Computed values

* tetragonal Os$_2$ThSi$_2$ in I4/mmm, (100) slab, 4.2 Å film: r²SCAN work function φ 4.73 eV
* zinc-blende CdSe in F$\bar{4}$3m, (110) slab, 12.9 Å film: HSE06@PBE calculated band gap E$_g$ 1.92 eV; vs lab value: bulk CdSe (zincblende, F-43m): band gap 1.7 eV (300 K)
* SnGe3Si2N8 in Pm: PBEsol calculated widest DOS gap near the Fermi level E$_F$ 2.207 eV, calculated energy gap between occupied and unoccupied states 2.207 eV
* TiTa3NbC5 in R3m: MACE-MPA-0 (machine-learned potential) heat of formation -0.70 eV/atom
* cubic Sc$_3$ThAs$_4$ in Pm$\bar{3}$m: r²SCAN V/N 22.9 Å³ per atom
* wurtzite ZnSe, (10$\bar{1}$0) slab, 6.9 Å film: PBEsol surface energy γ 0.36 J m-2; vs lab value: ZnSe (F-43m): surface energy 0.6 J/m² ((110) face, fracture energy, fracture experiments)
* rhombohedral IrPd in R$\bar{3}$m, (10$\bar{1}$1) slab, 7.1 Å film: PBEsol work function φ 5.19 eV
* GaAl5As4Sb2 in P1, Ge substituting for Al (site 3 of 5), 1 in 10: r2SCAN+rVV10 (remark: doubtful: it includes the strain energy of another functional's geometry) energy of substitution 1.87 eV